monoclinic HgInS (space group C2/m) by r2SCAN+rVV10 => E_hull 82 meV atom⁻¹, cohesive energy of the solid 2.54 eV per atom, mass density 6.95 g/cm³, ΔE_f with SOC -0.367 eV per atom
orthorhombic SrV2O5 (space group Pmmn) by r2SCAN+U => elastic stiffness constant C44 42.2 GPa, elastic stiffness constant C55 54.0 GPa, elastic stiffness constant C66 89.3 GPa
monoclinic Ta2WSeS5 (space group Cm) by r2SCAN+rVV10 => bulk modulus K 55 GPa
trigonal GdTbCu2O4 (space group P-3m1) by r2SCAN shifted to the HSE06 gap => RI at 589 nm (polarization ⊥ c) 2.22, refractive index n_c at 589 nm 2.05
La2TlGe2 (space group P4/mbm) by DFT-r2SCAN => theoretical band gap including spin-orbit coupling 0.00 eV
tetragonal EuYIn2 (space group P4/mmm) by DFT-r2SCAN => theoretical energy gap 0.00 eV
orthorhombic PdCuAl3 (space group Cmc2_1) by DFT-r2SCAN => ρλ product along the least favorable axis 41.3 ×10⁻¹⁶ Ω m²
monoclinic IrPtGe2 (space group P2_1/m) by DFT-r2SCAN => ⟨V_Bader⟩(Ir) 18.5 Å³, ⟨V_Bader⟩(Pt) 19.2 Å³, ⟨V_Bader⟩(Ge) 13.1 Å³
Sc3PtIn3Ge2 (space group P-62m) by DFT-r2SCAN => average imaginary part of the interband relative permittivity (800–2500 nm) 18
hexagonal Y2Ir9B6 (space group P6/mmm) by DFT-r2SCAN => bulk modulus K 257 GPa
La2CuIn (space group P4/mmm) by DFT-r2SCAN => number of 5d electrons per lanthanum atom in filled states 2.3, E_F-referenced center of mass of the occupied La 5d partial DOS -1.72 eV, number of 4f electrons per lanthanum atom in filled states 0.2, E_F-referenced center of mass of the occupied La 4f partial DOS -1.23 eV, number of 3d electrons per copper atom in filled states 9.7, E_F-referenced center of mass of the occupied Cu 3d partial DOS -2.98 eV
cubic AuBi2 (space group Pa-3) by r2SCAN+rVV10 => ε′(633 nm) -15, imaginary part of the dielectric function at 633 nm 27
rhombohedral Mn2Co4GaGe (space group R-3m) by DFT-r2SCAN => R(450 nm) 54 %, R(550 nm) 48 %, R(633 nm) 43 %, R(650 nm) 43 %
rhombohedral LaIn4SnS8 (space group R3m) by r2SCAN+rVV10 => 3p-projected local density of states at the Fermi level per eV per sulfur atom 0.097
Ag2Nb2(P2O7)3 (space group P63/m) by r2SCAN shifted to the HSE06 gap => RI (long-wavelength limit) 1.77, high-frequency dielectric constant 3.15, index of refraction n for 589 nm light 1.86, long-wavelength birefringence 0.056, birefringence (λ = 589 nm) 0.078, photon energy at which the direct absorption coefficient reaches 1 μm⁻¹ 2.75 eV
LaNiTeO6 (space group C2) by r2SCAN+U => net magnetization 0.11 μB per atom
PrMo6Se8 Chevrel phase by DFT-r2SCAN => average net Bader charge per Pr atom 1.93 e, average net Bader charge per Mo atom 0.82 e, average net Bader charge per Se atom -0.86 e
monoclinic Na3BP2O8 (space group C2/c) by DFT-r2SCAN => valence-band hole effective mass at an angle of 4° to a 6.3 m_e, effective mass of holes in the b direction 8.3 m_e
monoclinic Cs3NaAu2P2 (space group Pm) by r2SCAN+rVV10 shifted to the HSE06 gap => theoretical absorption onset energy minus bandgap 0.12 eV, photon energy at which the direct absorption coefficient reaches 10 μm⁻¹ 1.99 eV, coefficient of direct absorption for 589 nm light 13 per μm, ideal solar conversion efficiency of a 0.5 micron thick PV cell without phonon-assisted absorption 29.4 %
FePd2Au2 (space group I4/mmm) by DFT-r2SCAN => bulk modulus K 165 GPa
tetragonal BaAg2GaTe4 (space group I-42m) by r2SCAN+rVV10 => volume per atom 31.1 Å^3/atom
tetragonal Ba2LaRh4Sb3 (space group P-4m2) by DFT-r2SCAN => DOS at E_F 0.56 per eV per atom
C8H4F3N (space group P21/c) by r2SCAN+rVV10 shifted to the HSE06 gap => principal refractive index at 589 nm (axis close to the bc-plane normal) 1.54, n_b(589 nm) 1.81, refractive index at 589 nm at 7° to the c axis 1.92
Ca3GaSb3 (space group Cmce) by r2SCAN+rVV10 => number of 4s electrons per gallium atom in filled states 1.2, DOS-weighted average of E − E_VBM over occupied Ga 4s states -7.56 eV, number of 4p electrons per gallium atom in filled states 2.3, number of 5s electrons per antimony atom in filled states 1.7, DOS-weighted average of E − E_VBM over occupied Sb 5s states -8.88 eV, number of 5p electrons per antimony atom in filled states 4.4
rhombohedral EuHfP2 (space group R-3m) by DFT-r2SCAN => net magnetization 0.00 μB per atom
triclinic Pt2VS6 (space group P-1) by DFT-HSE06 => theoretical E_g^dir 0.98 eV, theoretical band gap including spin-orbit coupling 0.92 eV
C20H18F8I2N4O2 (space group P-1) by r2SCAN+SOC => valence-band spin splitting Δ_v 0.00 meV, valence-band spin-splitting coefficient α 0.00 eV Å, energy separation of the spin-split conduction bands 0.00 meV, spin-splitting coefficient α_CB 0.00 eV Å
monoclinic Ca3RuGa3 (space group C2/m), 99Ru Mössbauer resonance by DFT-r2SCAN => isomeric shift of ruthenium referred to Ru metal -0.35 mm/s, signed quadrupole coupling constant (QCC) of Ru -0.20 mm/s, EFG tensor eigenvalue V_zz for Ru -2.59 ×10²¹ V/m², asymmetry parameter of the electric field gradient at Ru 0.14
monoclinic Mn8Fe3N8 (space group C2/m) by DFT-HSE06 => theoretical energy gap 0.00 eV
orthorhombic SrAg2Zn (space group Cmcm) by DFT-r2SCAN => EFG tensor eigenvalue V_zz for Sr -0.79 ×10²¹ V/m², asymmetry parameter of the electric field gradient at Sr 0.05, Sr NQCC (absolute value) 5.79 MHz, Sr NQR frequency ν_NQR (highest line) 0.965 MHz, EFG tensor eigenvalue V_zz for Zn -1.43 ×10²¹ V/m², asymmetry parameter of the electric field gradient at Zn 0.23
orthorhombic La4Ni3Pt (space group Pmm2) by DFT-r2SCAN => theoretical band gap including spin-orbit coupling 0.00 eV
monoclinic Sr3LaSb3 (space group Cc) by r2SCAN+rVV10 => dE_g/dP -27.6 meV/GPa, theoretical band gap volume deformation potential 1.13 eV, theoretical dE_g^dir/d ln V 1.50 eV, hydrostatic bulk modulus 40.9 GPa